DFT results

lead silicide Pb2Si3 (R-3m, no. 166), at the lattice parameters of Sn2Si3 by r2SCAN meta-GGA => density of states within about 0.2 eV of the Fermi level 0.051 states/eV per atom
lead tin telluride Pb4SnTe5 (Immm, no. 71) by r2SCAN meta-GGA => lattice constant a 4.597 Å, lattice constant b 6.503 Å, lattice constant c 23.00 Å, density 7.659 g/cm³, mean distance to the nearest neighbour 3.236 Å